Computed values

Ge (germanium) in Fd-3m, no. 227, ordered alloy formed by replacing 1 out of every 16 Ge atoms with Pb, neutral Ge15Pb cell of symmetry F-43m, in shear on (111) along [11-2], other stresses relaxed by r2SCAN => distance between the Ge-Pb neighbours that the load stretches most (at 38.5% shear strain) 2.793 Å